Simulation summary

With DFT-r2SCAN, we obtain for the neutral Ni vacancy in Lu15Co16Ni17 intermetallic [F-43m] a total magnetic moment change ΔM upon vacancy formation of -0.41 μB.
Calculations on the neutral As vacancy in CsAsS2 [C2/m] with r2SCAN+rVV10 yield a total magnetic moment change ΔM upon vacancy formation of 1 μB.
Calculations on the neutral N vacancy in manganese nickel zinc nitride MnNi8Zn3N3 [Pmmm] with DFT-r2SCAN yield a total magnetic moment change ΔM upon vacancy formation of 1.22 μB.
Calculations on a neutral O vacancy in SrTaO3 [I4/mcm] with DFT-r2SCAN yield a total magnetic moment change ΔM upon vacancy formation of 0.00 μB.
Calculations on the neutral N vacancy in lithium titanium nitride Li2TiN2 [P-3m1] with DFT-r2SCAN yield a total magnetic moment change ΔM upon vacancy formation of 0.00 μB.
Calculations on the neutral C vacancy in zirconium indium carbide Zr4InC2 [P63/mmc] with DFT-r2SCAN yield a total magnetic moment change ΔM upon vacancy formation of 0.57 μB.
With DFT-r2SCAN, we obtain for the neutral O vacancy in barium cobalt niobium oxide Ba2CoNbO6 [I4/mmm] a total magnetic moment change ΔM upon vacancy formation of -2 μB.
With DFT-r2SCAN, we obtain for the neutral Cu vacancy in Cu2Au7 intermetallic [P-31m] a total magnetic moment change ΔM upon vacancy formation of 0.00 μB.